Relaxed structures from a DFT study of Be on Si's site at the Si core of the basal 30° Shockley partial in SiC (P63mc)

They can include metastable forms and reference structures, such as a clean host or a free molecule. Learned potentials proposed many of the starting structures, and made any amorphous part.

The defect in the dipole's cell (BeC448Si447, charge +2), relaxed in r2SCAN:
896
Lattice="19.1785 -20.1684 -0.681 18.2296 20.1684 0.7312 0 0 12.3107" pbc="T T T"
C 15.405 -0.33 0.101
C 20.728 -0.311 0.053
C 26.101 -0.234 0.094
Si 11.871 0.265 0.053
Si 17.155 0.312 0.052
C 17.266 -17.957 0.166
Si 20.834 -17.333 0.18
C 20.886 -15.443 0.237
Si 19.115 -14.808 0.246
Si 19.108 -4.729 0.241
C 19.062 -2.833 0.176
C 24.456 -2.791 0.219
Si 15.497 -2.219 0.203
Si 20.825 -2.202 0.159
C 15.551 -15.432 0.267
C 19.14 -12.913 0.283
C 24.502 -12.929 0.31
Si 15.588 -12.283 0.317
Si 20.926 -12.29 0.286
C 15.593 -10.402 0.323
C 20.932 -10.398 0.302
Si 17.371 -9.77 0.301
Si 22.714 -9.766 0.324
C 17.364 -7.878 0.288
C 22.707 -7.862 0.323
Si 15.584 -7.259 0.302
Si 20.919 -7.246 0.29
C 15.566 -5.375 0.278
C 20.901 -5.352 0.255
Si 13.784 -4.755 0.316
Si 24.48 -4.696 0.293
C 13.747 -2.862 0.282
Si 10.251 -2.318 0.339
Si 26.24 -2.112 0.254
C 13.806 -12.901 0.358
C 10.258 -10.392 0.429
C 26.288 -10.407 0.383
Si 12.037 -9.772 0.375
Si 28.071 -9.775 0.446
C 12.034 -7.892 0.358
Si 10.253 -7.284 0.419
Si 26.284 -7.223 0.393
C 10.25 -5.413 0.423
C 26.28 -5.309 0.367
C 28.067 -7.858 0.468
Si 8.479 -4.784 0.495
Si 29.885 -4.699 0.516
C 8.487 -2.906 0.534
C 31.663 -5.344 0.575
C 29.915 -2.787 0.557
Si 4.996 -2.221 0.644
Si 31.732 -2.188 0.647
Si 8.666 0.247 0.59
C 3.215 -2.844 0.655
C 5.069 -0.328 0.742
C 31.82 -0.288 0.775
Si 3.321 0.312 0.765
Si 35.413 0.323 0.804
Si 30.074 0.38 0.765
C 3.422 2.202 0.862
Si 7.05 2.785 0.933
Si 33.745 2.851 0.931
C 8.848 2.113 0.988
C 30.206 2.253 0.988
C 7.09 4.683 0.991
Si 5.304 5.335 0.958
Si 7.113 7.855 1.037
Si 28.484 2.945 1.097
Si 10.7 5.294 1.121
Si 32.023 5.384 1.053
C 10.691 7.21 1.121
C 28.482 4.805 1.169
C 26.709 7.297 1.242
Si 12.473 7.85 1.205
Si 28.486 7.908 1.175
C 12.464 9.754 1.211
Si 24.925 10.403 1.232
C 24.928 12.281 1.225
Si 12.469 12.922 1.235
C 12.5 4.683 1.261
C 23.181 4.759 1.344
Si 16.078 5.35 1.336
Si 26.709 5.426 1.251
C 16.054 7.247 1.286
C 21.384 7.268 1.32
Si 17.827 7.878 1.309
Si 23.151 7.903 1.294
C 17.817 9.767 1.293
C 23.149 9.778 1.271
Si 14.247 10.389 1.257
Si 19.595 10.402 1.294
C 14.249 12.294 1.272
C 19.601 12.294 1.297
Si 17.825 12.916 1.302
Si 23.157 12.911 1.27
C 17.847 14.807 1.327
C 23.172 14.792 1.297
Si 16.077 15.438 1.32
Si 21.408 15.432 1.33
C 14.346 2.189 1.433
C 24.993 2.271 1.354
Si 12.527 2.785 1.36
Si 17.92 2.838 1.446
Si 23.216 2.879 1.405
C 17.869 4.727 1.372
Si 21.4 5.38 1.36
C 16.121 17.336 1.371
Si 17.917 17.964 1.396
Si 25.094 0.392 1.496
C 19.714 2.216 1.456
C 17.99 19.859 1.472
C 18.074 -0.321 1.6
C 23.38 -0.294 1.6
Si 14.458 0.298 1.612
Si 19.818 0.323 1.571
C 19.927 -17.96 1.703
Si 18.167 -17.327 1.716
C 16.401 -2.845 1.743
C 21.743 -2.82 1.719
Si 18.157 -2.21 1.703
Si 23.513 -2.187 1.721
C 12.669 -0.352 1.701
C 18.214 -15.439 1.778
Si 16.45 -14.801 1.807
Si 21.793 -14.816 1.787
C 16.47 -12.912 1.846
C 21.818 -12.917 1.822
Si 18.254 -12.288 1.827
Si 23.607 -12.297 1.846
C 18.26 -10.401 1.838
Si 20.04 -9.768 1.838
C 14.695 -7.88 1.849
C 20.032 -7.871 1.83
Si 18.249 -7.252 1.821
C 18.23 -5.363 1.79
C 23.586 -5.335 1.831
Si 16.444 -4.739 1.8
Si 21.785 -4.72 1.789
C 27.194 -2.74 1.85
Si 12.832 -2.234 1.813
Si 12.925 -12.271 1.909
C 12.927 -10.398 1.905
C 23.61 -10.398 1.868
Si 14.703 -9.769 1.865
Si 25.394 -9.768 1.913
C 25.388 -7.853 1.921
Si 12.914 -7.264 1.885
Si 23.598 -7.236 1.866
C 12.896 -5.379 1.871
Si 11.115 -4.757 1.946
Si 27.184 -4.676 1.91
Si 9.364 -9.772 1.977
C 9.362 -7.899 1.964
Si 7.589 -7.274 2.023
Si 28.965 -7.233 2.022
C 7.597 -5.4 2.045
C 28.971 -5.319 2.031
C 11.07 -2.832 1.953
Si 5.837 -4.749 2.102
Si 32.576 -4.723 2.133
Si 7.665 -2.259 2.115
Si 29.016 -2.179 2.087
C 5.874 -2.856 2.158
C 32.618 -2.82 2.184
Si 2.344 -2.208 2.203
Si 34.424 -2.202 2.233
C 7.825 -0.368 2.193
C 2.412 -0.314 2.28
C 29.155 -0.268 2.295
C 34.499 -0.304 2.324
Si 0.66 0.319 2.296
Si 6.024 0.286 2.271
Si 32.747 0.336 2.332
C 6.124 2.173 2.439
Si 4.343 2.818 2.42
C 32.842 2.221 2.461
Si 31.105 2.876 2.519
C 4.394 4.712 2.479
Si 27.578 0.536 2.594
Si 9.782 2.725 2.619
C 9.793 4.644 2.624
C 31.125 4.754 2.597
Si 8.002 5.306 2.555
C 8.009 7.219 2.582
Si 9.794 7.845 2.65
C 27.594 2.333 2.69
Si 29.372 5.418 2.683
C 29.375 7.29 2.705
C 9.787 9.753 2.675
Si 11.569 10.389 2.74
C 25.826 4.795 2.818
Si 13.397 5.328 2.803
C 13.377 7.23 2.76
C 24.043 7.285 2.833
Si 15.154 7.866 2.812
Si 25.816 7.909 2.785
C 15.143 9.761 2.804
C 20.485 9.773 2.833
C 25.815 9.778 2.764
Si 16.924 10.395 2.828
Si 22.26 10.406 2.814
C 11.568 12.301 2.761
C 16.928 12.293 2.836
C 22.266 12.292 2.812
Si 15.15 12.915 2.82
Si 20.493 12.917 2.836
C 15.171 14.811 2.844
C 11.61 2.135 2.901
Si 25.826 2.939 2.852
C 15.195 4.713 2.875
C 20.531 4.738 2.912
Si 18.745 5.364 2.903
Si 24.047 5.407 2.863
C 18.722 7.257 2.857
Si 20.492 7.889 2.855
C 20.513 14.803 2.863
Si 18.746 15.436 2.875
C 18.787 17.331 2.927
C 17.045 2.206 2.994
C 22.365 2.232 2.969
Si 15.242 2.824 2.962
Si 20.576 2.852 2.981
C 15.413 -0.334 3.146
C 20.724 -0.311 3.136
C 26.065 -0.265 3.149
Si 17.158 0.311 3.11
Si 22.463 0.343 3.102
C 17.264 -17.957 3.243
Si 20.824 -2.202 3.238
Si 20.836 -17.333 3.255
C 15.551 -15.433 3.344
C 20.887 -15.443 3.314
Si 19.116 -14.808 3.323
C 20.901 -5.353 3.334
Si 19.107 -4.729 3.319
C 13.748 -2.867 3.339
C 19.061 -2.832 3.256
C 24.45 -2.795 3.295
Si 15.497 -2.222 3.269
Si 26.233 -2.171 3.332
Si 11.796 0.254 3.301
C 13.806 -12.903 3.435
C 19.141 -12.913 3.36
C 24.5 -12.926 3.387
Si 15.588 -12.284 3.393
Si 20.927 -12.291 3.363
C 15.592 -10.403 3.397
C 20.932 -10.398 3.379
Si 17.371 -9.77 3.378
Si 22.714 -9.767 3.402
C 12.034 -7.893 3.435
C 17.364 -7.878 3.365
C 22.707 -7.863 3.4
Si 15.584 -7.26 3.379
Si 20.919 -7.246 3.368
C 15.566 -5.375 3.353
C 26.28 -5.309 3.443
Si 13.785 -4.757 3.389
Si 24.476 -4.705 3.37
C 10.257 -10.393 3.507
C 26.288 -10.407 3.46
Si 12.037 -9.772 3.451
Si 28.071 -9.776 3.523
C 28.067 -7.858 3.545
Si 10.253 -7.285 3.487
Si 26.284 -7.226 3.47
C 10.249 -5.416 3.494
Si 8.476 -4.789 3.584
Si 29.888 -4.708 3.595
C 8.475 -2.917 3.645
C 29.92 -2.792 3.638
Si 10.231 -2.316 3.599
C 31.665 -5.345 3.652
C 3.216 -2.844 3.726
Si 4.998 -2.221 3.713
Si 31.74 -2.196 3.726
C 5.079 -0.327 3.785
Si 3.326 0.311 3.822
Si 8.595 0.261 3.84
C 31.833 -0.295 3.855
Si 35.411 0.323 3.881
Si 30.116 0.381 3.886
C 3.425 2.201 3.937
Si 7.036 2.8 4.018
Si 33.743 2.851 4.006
Si 5.3 5.34 4.036
C 8.813 2.137 4.084
C 30.206 2.248 4.066
C 7.082 4.693 4.071
Si 32.023 5.382 4.129
Si 7.112 7.855 4.115
C 10.221 -0.507 4.162
Si 28.497 2.943 4.205
C 28.476 4.792 4.241
Si 10.701 5.294 4.196
C 10.692 7.21 4.198
C 12.506 4.687 4.333
Si 26.705 5.424 4.332
C 26.709 7.293 4.32
Si 12.474 7.85 4.282
Si 28.486 7.908 4.253
C 12.465 9.753 4.289
C 23.149 9.778 4.349
Si 14.248 10.389 4.335
Si 24.925 10.403 4.309
C 14.25 12.293 4.35
C 24.928 12.282 4.301
Si 12.47 12.92 4.312
Si 23.157 12.911 4.345
C 25 2.269 4.435
Si 12.54 2.795 4.431
C 17.868 4.725 4.45
C 23.184 4.758 4.422
Si 16.077 5.349 4.414
Si 21.4 5.38 4.438
C 16.053 7.246 4.364
C 21.385 7.267 4.397
Si 17.827 7.878 4.387
Si 23.152 7.902 4.372
C 17.817 9.767 4.371
Si 19.595 10.402 4.372
C 19.601 12.294 4.375
Si 17.825 12.916 4.38
C 17.847 14.807 4.405
C 23.172 14.793 4.37
Si 16.077 15.438 4.397
Si 21.408 15.432 4.405
C 16.121 17.336 4.449
C 14.363 2.191 4.506
C 19.712 2.216 4.535
Si 17.917 2.837 4.525
Si 23.212 2.879 4.485
Si 17.917 17.964 4.474
Si 25.095 0.4 4.604
C 17.988 19.859 4.552
C 18.057 -0.32 4.68
C 23.391 -0.296 4.673
Si 14.543 0.298 4.675
Si 19.809 0.322 4.651
C 19.93 -17.961 4.779
Si 18.169 -17.328 4.793
C 16.391 -2.842 4.821
C 21.745 -2.82 4.797
Si 18.15 -2.209 4.781
Si 23.513 -2.192 4.802
C 12.853 -0.367 4.759
C 18.214 -15.439 4.855
Si 16.45 -14.801 4.884
Si 21.79 -14.812 4.865
C 16.47 -12.911 4.923
C 21.817 -12.915 4.9
Si 18.254 -12.288 4.905
Si 23.607 -12.298 4.925
C 18.26 -10.401 4.915
C 23.61 -10.399 4.947
Si 14.708 -9.776 4.943
Si 20.039 -9.768 4.916
C 14.706 -7.894 4.927
C 20.031 -7.871 4.908
Si 18.247 -7.252 4.899
Si 23.598 -7.238 4.944
C 12.93 -5.418 4.948
C 18.226 -5.363 4.868
C 23.585 -5.336 4.909
Si 16.439 -4.737 4.878
Si 21.785 -4.721 4.867
C 27.192 -2.744 4.929
Si 12.877 -2.261 4.887
Si 12.924 -12.273 4.986
C 12.927 -10.399 4.982
Si 25.394 -9.768 4.991
C 9.365 -7.892 5.042
C 25.388 -7.853 4.999
Si 12.931 -7.285 4.963
Si 11.155 -4.837 5.02
Si 27.184 -4.685 4.99
C 11.17 -3.008 5.023
Si 9.365 -9.768 5.055
Si 7.587 -7.276 5.102
Si 28.966 -7.236 5.1
C 7.589 -5.405 5.125
C 28.972 -5.321 5.11
Si 5.827 -4.755 5.18
Si 32.578 -4.726 5.212
C 5.842 -2.869 5.237
Si 7.602 -2.251 5.197
Si 29.018 -2.189 5.17
C 32.62 -2.822 5.264
Si 2.351 -2.209 5.28
Si 34.426 -2.203 5.312
C 7.614 -0.358 5.293
C 2.431 -0.313 5.356
C 29.157 -0.272 5.377
C 34.502 -0.306 5.403
Si 0.67 0.318 5.372
Si 5.927 0.302 5.362
Si 32.756 0.336 5.417
C 6.099 2.187 5.519
C 32.843 2.221 5.538
Si 4.333 2.83 5.5
Si 31.11 2.878 5.606
C 4.387 4.719 5.558
Si 8.004 5.307 5.632
Si 9.801 2.738 5.687
C 9.799 4.651 5.701
C 31.124 4.753 5.674
C 8.009 7.219 5.659
Si 9.794 7.844 5.728
Si 27.614 0.536 5.795
C 27.6 2.331 5.784
Si 29.37 5.413 5.764
C 13.375 7.228 5.839
C 29.373 7.284 5.78
C 9.788 9.753 5.752
C 25.816 9.779 5.841
Si 11.57 10.388 5.817
C 11.568 12.3 5.838
C 10.246 -0.515 5.902
Si 25.827 2.939 5.944
C 25.827 4.793 5.898
Si 13.395 5.324 5.884
Si 24.047 5.406 5.944
C 18.723 7.256 5.934
C 24.044 7.284 5.911
Si 15.154 7.865 5.89
Si 20.492 7.889 5.933
Si 25.817 7.909 5.864
C 15.143 9.76 5.882
C 20.486 9.773 5.911
Si 16.924 10.395 5.906
Si 22.261 10.406 5.891
C 16.928 12.293 5.914
C 22.267 12.293 5.889
Si 15.15 12.914 5.898
Si 20.494 12.917 5.914
C 15.172 14.81 5.922
C 20.514 14.804 5.94
C 11.641 2.153 5.961
C 22.369 2.231 6.047
Si 15.239 2.823 6.043
C 15.193 4.713 5.956
C 20.532 4.737 5.99
Si 18.745 5.363 5.98
Si 18.747 15.437 5.953
C 18.791 17.332 6.004
C 17.043 2.206 6.076
Si 20.578 2.851 6.059
C 20.73 -0.311 6.21
C 26.066 -0.266 6.224
Si 11.871 0.265 6.208
Si 17.155 0.312 6.208
Si 22.47 0.341 6.184
C 17.266 -17.957 6.32
Si 20.834 -17.333 6.335
C 19.062 -2.832 6.331
Si 20.825 -2.202 6.316
C 15.405 -0.33 6.257
C 15.551 -15.433 6.42
C 20.886 -15.443 6.392
Si 19.115 -14.808 6.401
C 19.14 -12.913 6.438
Si 20.927 -12.291 6.441
C 17.364 -7.878 6.444
Si 20.919 -7.246 6.446
C 15.565 -5.375 6.433
C 20.901 -5.352 6.411
Si 19.107 -4.729 6.396
Si 24.475 -4.707 6.449
C 13.747 -2.862 6.437
C 24.451 -2.796 6.374
Si 15.497 -2.219 6.359
Si 26.232 -2.176 6.416
C 13.806 -12.902 6.512
C 24.502 -12.929 6.465
Si 15.588 -12.284 6.472
C 15.593 -10.403 6.478
C 20.932 -10.398 6.457
C 26.288 -10.407 6.538
Si 12.037 -9.772 6.53
Si 17.371 -9.77 6.456
Si 22.714 -9.767 6.48
C 12.033 -7.893 6.513
C 22.707 -7.863 6.478
Si 15.583 -7.26 6.457
Si 26.284 -7.228 6.548
C 26.28 -5.31 6.522
Si 13.784 -4.755 6.471
Si 10.251 -2.318 6.494
C 10.257 -10.393 6.583
Si 28.071 -9.776 6.601
C 28.067 -7.859 6.623
Si 10.253 -7.284 6.574
C 10.25 -5.414 6.578
C 31.666 -5.346 6.731
Si 8.479 -4.784 6.651
Si 29.889 -4.71 6.676
C 8.487 -2.906 6.689
C 29.921 -2.794 6.717
Si 8.666 0.247 6.746
C 3.215 -2.844 6.81
Si 4.996 -2.221 6.799
Si 31.742 -2.198 6.806
C 5.069 -0.328 6.897
C 31.84 -0.296 6.934
Si 3.321 0.312 6.92
Si 35.415 0.323 6.957
Si 30.13 0.384 6.991
C 3.422 2.202 7.017
C 8.848 2.114 7.143
C 30.21 2.25 7.149
Si 7.05 2.785 7.088
Si 33.745 2.851 7.086
C 7.09 4.683 7.147
Si 5.304 5.335 7.113
Si 32.023 5.383 7.209
Si 7.112 7.855 7.193
Si 28.501 2.944 7.314
C 28.477 4.792 7.322
Si 10.7 5.294 7.277
C 10.691 7.21 7.277
Si 28.486 7.907 7.33
C 12.5 4.683 7.417
Si 26.705 5.423 7.416
C 16.054 7.246 7.442
C 26.709 7.293 7.397
Si 12.473 7.85 7.36
C 12.464 9.753 7.367
C 17.817 9.767 7.448
C 23.149 9.777 7.426
Si 14.248 10.389 7.413
Si 19.595 10.402 7.45
Si 24.925 10.403 7.387
C 14.25 12.293 7.428
C 24.928 12.281 7.38
Si 12.471 12.919 7.391
Si 23.157 12.911 7.425
C 25.005 2.266 7.518
Si 12.527 2.785 7.515
C 17.87 4.726 7.527
C 23.185 4.756 7.501
Si 16.078 5.35 7.491
Si 21.401 5.379 7.517
C 21.385 7.267 7.475
Si 17.828 7.878 7.465
Si 23.152 7.901 7.451
C 19.601 12.294 7.452
Si 17.825 12.916 7.457
C 17.847 14.807 7.482
C 23.172 14.792 7.453
Si 16.077 15.438 7.475
Si 21.408 15.432 7.485
C 16.122 17.336 7.526
C 14.346 2.189 7.589
C 19.716 2.216 7.612
Si 17.921 2.838 7.602
Si 23.216 2.877 7.567
Si 17.918 17.963 7.551
C 17.992 19.859 7.626
Si 19.822 0.323 7.729
Si 25.109 0.394 7.708
C 18.076 -0.321 7.756
C 23.397 -0.295 7.752
Si 14.458 0.298 7.768
C 19.927 -17.96 7.857
Si 18.168 -17.327 7.872
C 18.213 -15.439 7.932
Si 21.793 -14.816 7.942
C 18.23 -5.363 7.946
Si 21.785 -4.721 7.945
C 16.402 -2.845 7.898
C 21.745 -2.819 7.874
Si 18.157 -2.21 7.859
Si 23.514 -2.191 7.884
C 12.669 -0.352 7.857
Si 16.45 -14.801 7.963
C 16.47 -12.912 8.001
C 21.818 -12.917 7.978
Si 18.254 -12.288 7.982
Si 23.607 -12.297 8.002
C 18.26 -10.401 7.993
C 23.61 -10.399 8.024
Si 14.703 -9.769 8.02
Si 20.04 -9.768 7.994
C 14.695 -7.88 8.004
C 20.032 -7.871 7.986
Si 12.914 -7.264 8.04
Si 18.249 -7.252 7.977
Si 23.598 -7.238 8.022
C 12.896 -5.379 8.026
C 23.585 -5.336 7.987
Si 16.444 -4.738 7.956
C 27.191 -2.743 8.007
Si 12.832 -2.234 7.968
Si 12.925 -12.272 8.063
C 12.927 -10.398 8.06
Si 9.364 -9.773 8.132
Si 25.394 -9.768 8.069
C 9.362 -7.9 8.119
C 25.388 -7.853 8.077
Si 11.115 -4.757 8.101
Si 27.184 -4.683 8.071
C 11.07 -2.832 8.108
Si 7.589 -7.274 8.179
Si 28.965 -7.235 8.179
C 7.597 -5.4 8.2
C 28.971 -5.321 8.189
Si 5.837 -4.749 8.257
Si 32.578 -4.725 8.291
C 5.874 -2.856 8.313
C 32.621 -2.822 8.342
Si 7.665 -2.259 8.27
Si 29.019 -2.186 8.253
C 7.825 -0.368 8.349
Si 2.344 -2.208 8.358
Si 34.427 -2.202 8.39
C 2.412 -0.314 8.435
Si 6.024 0.286 8.427
C 29.159 -0.273 8.45
C 34.509 -0.305 8.479
Si 0.661 0.319 8.451
Si 32.763 0.338 8.5
C 6.124 2.173 8.594
C 32.846 2.223 8.616
Si 4.343 2.818 8.575
C 4.393 4.712 8.635
Si 31.111 2.881 8.696
Si 8.002 5.306 8.711
C 8.009 7.219 8.737
Si 9.782 2.725 8.775
C 9.793 4.644 8.78
C 31.126 4.757 8.751
Si 29.372 5.417 8.848
Si 9.793 7.844 8.805
C 9.787 9.753 8.831
C 27.607 2.33 8.876
C 13.377 7.23 8.915
C 29.374 7.289 8.856
Si 25.816 7.908 8.943
C 25.816 9.777 8.918
Si 11.57 10.388 8.895
C 11.568 12.3 8.916
Si 27.65 0.534 8.993
Si 25.834 2.932 9.034
C 15.195 4.713 9.03
C 25.829 4.79 8.977
Si 13.397 5.328 8.958
Si 24.05 5.404 9.024
C 18.723 7.256 9.012
C 24.044 7.283 8.989
Si 15.155 7.866 8.968
Si 20.492 7.888 9.011
C 15.143 9.76 8.959
C 20.485 9.772 8.988
Si 16.924 10.395 8.983
Si 22.26 10.406 8.969
C 16.929 12.293 8.992
C 22.266 12.292 8.967
Si 15.151 12.915 8.976
Si 20.493 12.917 8.992
C 15.172 14.81 9
C 20.513 14.803 9.018
Si 18.746 15.436 9.031
C 11.61 2.135 9.056
C 17.045 2.206 9.149
C 22.369 2.23 9.126
Si 15.242 2.824 9.117
Si 20.58 2.85 9.138
C 20.532 4.736 9.068
Si 18.746 5.363 9.059
C 18.787 17.331 9.082
C 15.414 -0.334 9.301
C 20.734 -0.31 9.291
C 26.07 -0.265 9.307
Si 17.159 0.311 9.265
Si 22.481 0.341 9.27
C 17.266 -17.957 9.399
Si 20.836 -17.333 9.411
C 19.063 -2.832 9.411
Si 15.497 -2.222 9.424
Si 20.827 -2.201 9.396
C 15.551 -15.432 9.499
C 20.886 -15.443 9.47
Si 19.115 -14.808 9.478
C 19.14 -12.913 9.515
C 24.5 -12.926 9.543
Si 15.588 -12.283 9.548
Si 20.927 -12.291 9.518
C 20.932 -10.398 9.535
Si 17.371 -9.77 9.533
C 17.364 -7.878 9.52
Si 15.584 -7.26 9.534
Si 20.919 -7.246 9.524
C 15.566 -5.375 9.508
C 20.901 -5.352 9.49
Si 13.785 -4.757 9.544
Si 19.108 -4.729 9.475
Si 24.477 -4.703 9.528
C 13.748 -2.866 9.494
C 24.451 -2.795 9.451
Si 26.234 -2.169 9.501
Si 11.796 0.254 9.457
C 13.806 -12.901 9.59
C 15.593 -10.402 9.552
C 26.288 -10.407 9.616
Si 12.037 -9.772 9.606
Si 22.714 -9.767 9.557
C 12.034 -7.893 9.59
C 22.707 -7.863 9.556
Si 10.253 -7.285 9.642
Si 26.284 -7.225 9.627
C 10.249 -5.416 9.649
C 26.28 -5.309 9.601
C 10.257 -10.392 9.662
Si 28.071 -9.775 9.679
C 28.067 -7.859 9.701
Si 8.476 -4.789 9.74
C 31.665 -5.346 9.808
Si 29.887 -4.702 9.756
C 8.475 -2.917 9.8
C 29.918 -2.792 9.797
Si 10.231 -2.316 9.755
C 3.216 -2.844 9.881
Si 4.998 -2.221 9.868
Si 31.737 -2.193 9.883
C 5.079 -0.327 9.94
C 31.848 -0.292 10.006
Si 3.325 0.311 9.978
Si 8.595 0.261 9.995
Si 35.414 0.323 10.039
Si 30.129 0.381 10.102
C 3.425 2.201 10.092
C 8.813 2.137 10.24
C 30.213 2.258 10.225
Si 7.036 2.8 10.173
Si 33.746 2.851 10.165
C 7.082 4.693 10.226
Si 5.3 5.34 10.191
C 10.221 -0.506 10.317
Si 32.023 5.385 10.287
Si 7.112 7.855 10.27
Si 28.487 2.94 10.428
C 28.483 4.802 10.395
Si 10.701 5.294 10.351
C 10.692 7.21 10.353
Si 12.474 7.85 10.437
Si 28.486 7.908 10.408
C 12.465 9.753 10.445
C 12.506 4.687 10.488
Si 26.71 5.424 10.496
C 16.053 7.246 10.52
C 26.709 7.296 10.475
Si 17.827 7.878 10.543
Si 23.152 7.902 10.529
C 17.817 9.767 10.526
C 23.149 9.778 10.503
Si 14.248 10.389 10.491
Si 19.595 10.402 10.527
Si 24.925 10.403 10.464
C 14.25 12.293 10.505
C 19.601 12.294 10.53
C 24.928 12.282 10.456
Si 12.47 12.921 10.469
Si 17.825 12.916 10.535
Si 23.157 12.911 10.5
C 23.172 14.793 10.526
C 25.004 2.264 10.597
Si 12.54 2.795 10.587
Si 23.225 2.874 10.645
C 17.868 4.725 10.605
C 23.184 4.756 10.578
Si 16.077 5.349 10.569
Si 21.403 5.378 10.594
C 21.385 7.267 10.553
C 17.847 14.807 10.56
Si 16.077 15.438 10.553
Si 21.408 15.432 10.56
C 16.122 17.336 10.605
Si 17.917 17.963 10.63
C 14.363 2.191 10.661
C 19.712 2.215 10.69
Si 17.918 2.836 10.68
C 17.99 19.859 10.708
C 18.058 -0.32 10.834
C 23.411 -0.29 10.832
Si 14.543 0.298 10.83
Si 19.812 0.322 10.805
Si 25.152 0.39 10.83
C 19.93 -17.961 10.935
Si 18.169 -17.328 10.95
Si 18.151 -2.209 10.936
C 12.853 -0.367 10.914
C 18.214 -15.439 11.01
Si 16.45 -14.801 11.04
Si 21.79 -14.812 11.021
C 18.227 -5.362 11.023
Si 16.439 -4.737 11.034
Si 21.787 -4.719 11.023
C 16.391 -2.842 10.977
C 21.748 -2.818 10.952
Si 12.877 -2.261 11.042
Si 23.519 -2.183 10.964
C 16.47 -12.91 11.079
C 21.817 -12.915 11.056
Si 12.925 -12.271 11.142
Si 18.254 -12.288 11.06
Si 23.607 -12.297 11.08
C 12.928 -10.397 11.138
C 18.26 -10.4 11.071
C 23.61 -10.399 11.102
Si 14.708 -9.775 11.098
Si 20.039 -9.768 11.071
Si 25.394 -9.768 11.146
C 14.706 -7.893 11.082
C 20.031 -7.871 11.063
Si 12.931 -7.284 11.118
Si 18.247 -7.252 11.054
Si 23.599 -7.236 11.1
C 12.93 -5.418 11.103
C 23.586 -5.335 11.065
Si 27.184 -4.669 11.149
C 27.19 -2.738 11.084
Si 9.366 -9.768 11.21
C 9.365 -7.891 11.197
C 25.388 -7.853 11.155
Si 11.155 -4.837 11.175
C 11.17 -3.008 11.178
Si 7.588 -7.276 11.258
Si 28.965 -7.231 11.256
C 7.589 -5.405 11.28
C 28.97 -5.319 11.265
Si 5.827 -4.755 11.336
Si 29.008 -2.126 11.323
Si 32.576 -4.723 11.368
C 5.842 -2.869 11.393
C 32.618 -2.821 11.42
Si 7.602 -2.251 11.352
Si 2.351 -2.209 11.436
C 7.614 -0.358 11.448
Si 34.423 -2.202 11.468
C 2.431 -0.313 11.512
C 29.127 -0.245 11.509
Si 0.67 0.318 11.528
Si 5.927 0.302 11.517
C 34.504 -0.305 11.56
Si 32.755 0.336 11.577
C 6.099 2.187 11.674
C 32.846 2.223 11.695
Si 4.333 2.83 11.655
C 4.387 4.719 11.713
Si 9.801 2.738 11.842
Si 31.109 2.881 11.766
C 31.126 4.758 11.83
Si 8.004 5.307 11.788
C 8.009 7.219 11.815
C 27.604 2.333 11.938
C 9.799 4.651 11.856
Si 29.371 5.42 11.921
C 29.375 7.292 11.936
Si 9.794 7.844 11.883
C 9.788 9.753 11.908
Be 27.617 0.584 11.951
Si 13.395 5.324 12.039
C 13.375 7.228 11.994
Si 15.154 7.865 12.045
Si 25.816 7.91 12.019
C 15.143 9.76 12.037
C 25.816 9.78 11.996
Si 11.569 10.389 11.973
Si 22.261 10.407 12.046
C 11.567 12.301 11.994
C 22.267 12.294 12.044
C 10.246 -0.515 12.057
C 11.641 2.153 12.116
Si 25.874 2.926 12.092
C 15.193 4.713 12.111
C 20.531 4.737 12.145
C 25.823 4.797 12.053
Si 18.745 5.363 12.135
Si 24.052 5.406 12.098
C 18.723 7.257 12.09
C 24.043 7.286 12.066
Si 20.492 7.889 12.087
C 20.486 9.773 12.066
Si 16.924 10.395 12.061
C 16.928 12.293 12.069
Si 15.15 12.915 12.053
Si 20.494 12.917 12.069
C 15.171 14.811 12.077
C 20.514 14.804 12.096
Si 18.747 15.437 12.108
C 17.042 2.206 12.231
C 22.365 2.23 12.201
Si 15.239 2.823 12.198
Si 20.578 2.851 12.213
C 18.791 17.332 12.16
Si 22.471 0.34 12.334
